Computed values

Cu substituting for Si at the coincidence interface of Si-terminated CoSi2(111) with Ru(0001), substituting on the most open Si site, one solute atom per 0.86 nm², matched at 7:13 surface cells, rotated by 5.2°, Ru strained by 2% and 2% | r²SCAN (remark: not checked against measurements; an idealized interface, with no sites tried inside the Ru) | energy of the segregated solute minus that of the solute on a substitutional site in bulk CoSi₂ -0.37 eV